DFT results

Within DFT-r2SCAN, the (30-32) CaGa6Y2 surface (P6/mmm, no. 191) is found to have a specific surface energy of 1.18 J/m². the (011) Au4Ca3Ga4 surface (Immm, no. 71) was studied in DFT-r2SCAN (remark: on (011), with the saddle 0.50 eV below the gas), where its dissociative adsorption barrier of gas-phase H2O (r2SCAN) equals 0.00 eV. Y2SiTe (Cmcm) was studied in DFT-HSE06, where its formation energy equals -1.22 eV/atom. The (11-3) surface of NdRh3Sb2 (C2/m) was studied in DFT-r2SCAN, where its specific surface energy equals 1.17 J/m².